First-principles data

Compound & Symmetry & Functional & Mean interband ε2 from 800 to 2500 nm \\
\hline
TmCoIn$_5$ & No. 123 & r2SCAN meta-GGA & 31 \\